DFT results

When the lanthanum–hydrogen complex (La_Hf–H_i) in monoclinic hafnia (charge -1, spin 1/2, about C1 symmetry, nucleus: Hf with 7 O at 2.07 to 2.27 Å, 3.15 Å from the atom with the most spin) is calculated with PBEsol on HSE06 geometries (remark: hardly checked against measurements for such a metal; this charge is never the stable one; the orbital term is left out, and may be large; the isotropic part lacks core polarization), the ¹⁷⁷Hf isotropic hyperfine parameter a_iso is -11.5 MHz and the ¹⁷⁷Hf anisotropic hyperfine parameter b (A∥ = a + 2b) is 6.13 MHz.